Calculated properties

Formula	Symmetry	Functional	Net moment [μB/atom]
PRuV	No. 216	r2SCAN	0.0
BaKPb6	No. 187	r2SCAN+rVV10	0.0
CaCl4Mn2Te	No. 164	PBE+U	0.0
CoO2	No. 162	r2SCAN+rVV10	0.3
FeMn	No. 123	PBE	0.4
FOSc	No. 198	r2SCAN	0.0
O5RuS	No. 15	r2SCAN	0.0
CCo2	No. 136	PBE	0.1
B3MnRh6	No. 186	r2SCAN	0.0
BaCaGe	Pnma	HSE06	0.0
Ba4CoTaO8	Cmmm	r2SCAN+U	0.0
K2CuAuF6	I4/mmm	r2SCAN	0.0